Simulation summary

Calculations on Hf₃TiO₈ (space group C2/m) (biaxially strained by -1.6% in the (001) plane) with r²SCAN yield an energy relative to the unstrained cell of 6.236 meV/atom and a mean in-plane stress, positive in tension of -5.197 GPa. With WC, we obtain for HfTaGa (space group Ima2) a density of states within about 0.2 eV of the Fermi level of 0.413 states/eV per atom.